[RPBE] phosphorus migration along a Σ5 [001](210) symmetric tilt grain boundary of bcc-Mo (remark: the same calculation in r2SCAN missed its lab check; may depend on the cell's width): energy of the segregated solute minus that at its most stable site in bulk Mo = -2.33 eV